Calculations on a sheet of Sc3Sb3SeS2Te6 with r²SCAN (remark: doubtful: it includes the strain energy of another functional's geometry) yield an enthalpy of mixing from the two-dimensional end members ScSbSeTe2 and ScSbSTe2 of the same structure type of 0.987 meV per atom. With GGA-PBEsol, we obtain for nitrogen substituting for oxygen (N_O) in scheelite-type CaSeO4 (substitution level 1/16) a total spin magnetic moment of the cell of 1 μ_B and a maximum site-projected spin moment of 0.520 μ_B. With GGA-PBEsol, we obtain for Rb4PdPtCl8 (I4/mmm) a density ρ of 3.479 g cm⁻³, an avg. NN distance r_NN of 2.593 angstrom, an a-axis lattice constant of 10.08 angstrom, a unit-cell parameter c of 8.707 angstrom, an average distance between Pt and its 4 nearest neighbours of 2.295 angstrom and an average distance between Pd and its 4 nearest neighbours of 2.295 angstrom. With GGA-PBE, we obtain for a neutral N interstitial in HfWN2 (P-6m2) (36-atom cell) a largest displacement magnitude among host-lattice atoms of 0.154 angstrom. Calculations on the (111) surface of Rh2P (Fm-3m) (15.8 Å film) with PET-OMAD-S (machine-learned potential) yield a γ_surf of 1.93 J m-2. With r²SCAN+D3(BJ)-ATM, we obtain for the (100) surface plane of Li2MgZrO4 (I-4m2) (6.3-Å-thick slab) an E_vac − E_VBM of 5.31 eV. Calculations on an ultrathin sheet of HfSTe (C2/m) (N = 2 layers) with PBE+D3(BJ) yield a DOS within ~0.2 eV of E_F of 0.158 states/eV per atom. With r²SCAN, we obtain for the (110) surface plane of 3C-AlN (9.3-Å-thick slab) an E_vac − E_VBM of 5.91 eV. Experimentally, AlN (P63mc) has an ionisation energy of 9.5 eV (air-exposed epitaxial film, unchanged after sputter and anneal, synchrotron ARUPS). With r²SCAN+rVV10, we obtain for HfZr7C3N5 (Cm) (remark: doubtful: it includes the strain energy of another functional's geometry) an E_mix (ref. HfZr7N8 and HfZr7C8, both C2/m) of -47.87 meV per atom. Calculations on the (11-20) surface plane of WC-type NbN (P-6m2) (5.9-Å-thick slab) with GGA-PBE yield a DOS within ~0.2 eV of E_F of 0.647 states/eV per atom. With BLYP, we obtain for the (100) surface plane of LiSc (P4/nmm) (6.4-Å-thick slab) a work function φ of 1.96 eV. With EAM (force field), we obtain for the (111) surface plane of L12 Ni3Fe (Pm-3m) (10.2-Å-thick slab) a γ_surf of 1.66 J m-2. With GGA-PBEsol, we obtain for the (010) surface plane of La2HgPbSi2 (Imm2) (4.6-Å-thick slab) an avg. NN distance r_NN of 2.758 angstrom, a geometric slab thickness excluding atomic radii of 2.935 angstrom and a smallest interatomic separation of 2.571 angstrom. Calculations on the (010) surface plane of Ti2CN (Pmmn) (6.4-Å-thick slab) with GGA-PBEsol yield an avg. NN distance r_NN of 2.075 angstrom, a geometric slab thickness excluding atomic radii of 4.361 angstrom and a smallest interatomic separation of 2.007 angstrom. Calculations on a neutral vacancy on the oxygen sublattice (V_O) (site 4 of 5) in SiO2 (C2) (O-rich case, periodic cell with 24 atoms) with GGA-PBE (remark: doubtful: it includes the strain energy of another functional's geometry) yield a formation energy of 5.15 eV. With GGA-PBE, we obtain for a neutral vacancy on the oxygen sublattice (V_O) (site 1 of 2) in Mg2TiGeO6 (R3) (40-atom cell, chemical potentials of the pure elements) a formation energy of 4.35 eV. With GGA-PBEsol, we obtain for the (010) surface of Ge2N2O (Cmc21) (5.8 Å film) (remark: doubtful: it includes the strain energy of another functional's geometry) a γ_surf of 1.58 J m-2. With PBE+D3(BJ), we obtain for a neutral interstitial fluorine atom (F_i) in HfSnSe4 (P-3m1) (24-atom cell, chemical potentials of the pure elements) a formation energy of -1.61 eV. Calculations on the (10-11) surface plane of rhombohedral Al4C3 (R-3m) (11.5-Å-thick slab) with GGA-PBEsol (remark: doubtful: it includes the strain energy of another functional's geometry) yield a γ_surf of 1.74 J m-2. With GGA-PBEsol, we obtain for tellurium substituting for bromine (Te_Br) in SbSeBr (Pnma) (substitution level 1/8) (remark: doubtful: the moment doesn't fit the electron count, so bands are partly filled on this k-mesh) a total spin magnetic moment of the cell of 0.824 μ_B and a maximum site-projected spin moment of 0.227 μ_B. With MACE-MPA-0 (machine-learned potential), we obtain for the (11-20) surface of wurtzite CdTe (P63mc) (9.2 Å film) a γ_surf of 0.14 J m-2. Calculations on the (001) surface plane of W2Mo (I4/mmm) (18.9-Å-thick slab) with EAM (force field) yield a γ_surf of 3.21 J m-2. Calculations on Al3BAs4 (R3m) with DFT-LDA yield an a-axis lattice constant of 3.835 angstrom, a unit-cell parameter c of 38.13 angstrom, a density ρ of 4.014 g cm⁻³, an avg. NN distance r_NN of 2.298 angstrom and a smallest interatomic separation of 2.061 angstrom. Calculations on bromine substituting for sulfur (Br_S) (site 2 of 3) in ordered W0.5Mo0.5S1.5Te0.5 (P3m1) (+3% biaxial strain in the (0001) plane (indexed on the ordered cell), 1 in 12) with r²SCAN+rVV10 (remark: doubtful: it includes the strain energy of another functional's geometry) yield a ΔE_sub of 1.58 eV. With GGA-PBEsol, we obtain for a (10-10) film of NiTe (about 10 Å thick, with S for the outermost Te) an avg. NN distance r_NN of 2.508 angstrom, a geometric thickness (center to center of the outermost atoms) of 8.184 angstrom and a distance from a substituted site to the nearest host atom in the film of 2.457 angstrom. Calculations on WVS4 (P-6m2) with r²SCAN yield a DOS within ~0.4 eV of E_F of 0.158 states/eV per atom, a degree of spin polarisation around E_F of -37.45 % and a maximum site-projected spin moment of 0.905 μ_B. Calculations on the (0001) surface plane of MoSn2 (P6222) (4.9-Å-thick slab) with DFT-LDA yield a work function φ of 4.55 eV. With GGA-PBE, we obtain for CaMgRb2F6 (Fm-3m) an average high-frequency dielectric constant of 2.161, a zero-frequency electronic refractive index (directional average) of 1.470 and an optical anisotropy Δn (n_e − n_o) of 0.000. With HSE, we obtain for the (100) surface of NbAs (I41md) (8.6 Å film) a work function φ of 4.82 eV. With PBE+D3(BJ), we obtain for chlorine substituting for selenium (Cl_Se) (next to 6 Sb) in BiSb3Se3Te3 (Cm) (substitution level 1/9) a ΔE_sub of -0.19 eV. With GGA-PBEsol, we obtain for the (110) surface plane of Sr2InPO6 (Fm-3m) (8.2-Å-thick slab) a CBM depth below vacuum of 4.99 eV. Calculations on PdNiGe (P4/nmm) with WC (remark: doubtful: it includes the strain energy of another functional's geometry) yield an E_f of -0.45 eV per atom.